Simulation summary

DD-PBE0 on r2SCAN+rVV10 geometries predicts that a (111) SrTiO$_3$/CaHfO$_3$ perovskite SL (3 and 1 cation planes in turn, stress-free, space group R3) (remark: not checked against measurements) has a theoretical energy band gap of 4.21 eV.
DFT-LDA predicts that tetragonal (P42/nmc) HfO2 with Ba on 3.12% of the cation sites and compensating vacancies on 1.56% of the O sites (clamped to the polar phase's (001) plane at -2% biaxial strain, in its own lowest orientation, one quasi-random Hf31BaO63 cell) (remark: not checked against measurements; the tetragonal cell is distorted, and is tetragonal only on average) has a theoretical energy band gap (counting any defect levels) of 4.05 eV.
HSE06 on r2SCAN+rVV10 geometries predicts that Sr:HfO$_2$ in the antipolar Pbca phase, 3.12 cation% Sr, with compensating V_O on 1.56% of O sites (lattice-matched to the polar phase's (111) plane under +2% biaxial strain, own minimum-energy orientation, cation disorder from a single Hf$_{31}$SrO$_{63}$ SQS) (remark: not checked against measurements) has a theoretical energy band gap (counting any defect levels) of 5.84 eV.
HSE06 on r2SCAN+rVV10 geometries predicts that Zr-substituted wurtzite Al$_{0.75}$Sc$_{0.25}$N (cation-site fraction 12.5%) with compensating cation vacancies (cation-site fraction 4.17%) (unstressed, one Al$_{28}$Sc$_{12}$Zr$_6$N$_{48}$ SQS, uniform polarity inversion across the flat-layer hexagonal state) has a theoretical energy band gap (at the transition state) of 2.90 eV.